First-principles data

Formula	System	Method	Remark	Energy relative to the polar orthorhombic Pca2_1 phase [meV per formula unit]
tetragonal (P42/nmc) Hf0.25Zr0.75O2 with uncompensated vacancies on 1.56% of the O sites	stress-free, one quasi-random Zr24Hf8O63 cell	DFT-r2SCAN	the same calculation in r2SCAN+rVV10 missed its lab check	40.5
monoclinic (P21/c) phase of ZrO2 doped with Ce at 12.5% of cation sites in a planar arrangement filling adjacent cation layers in sequence, perpendicular to the polar phase's c axis	stress-free, Zr28Ce4O64 cell	DFT (LDA)	not checked against measurements	-9.9
monoclinic (P21/c) Hf0.5Zr0.5O2 with V on 12.5% of the cation sites and compensating vacancies on 3.12% of the cation sites	stress-free, one quasi-random Zr14Hf13V4O64 cell	DFT (LDA)	not checked against measurements	-56.0
tetragonal (P42/nmc) ZrO2 with Gd on 6.25% of the cation sites, Ga on 6.25% of the cation sites and compensating vacancies on 3.12% of the O sites	stress-free, one quasi-random Zr28Gd2Ga2O62 cell	HSE06 on r2SCAN+rVV10 geometries	the same calculation in r2SCAN+rVV10 missed its lab check	-24.9